First-principles data

formula	case	method	remark	F 1s binding energy shift relative to F bonded to Si in gas-phase SiF<sub>4</sub> [eV]	F 1s binding-energy shift excluding final-state relaxation, relative to F bound to Si in gaseous SiF<sub>4</sub> [eV]	F 1s core-level shift minus its initial-state part, relative to F bonded to Si in gas-phase SiF<sub>4</sub> [eV]
fluorinated monoclinic HfO2(-111), with 18.3 F per nm²	F atom (bonded to Si, and to Hf of the surface) of intact adsorbed SiF4, coverage 0.76 per nm²	r²SCAN ΔSCF on r²SCAN+rVV10 geometries	not checked against measurements; the surface is metastable, as it has a lower form	-0.20	1.35	-1.55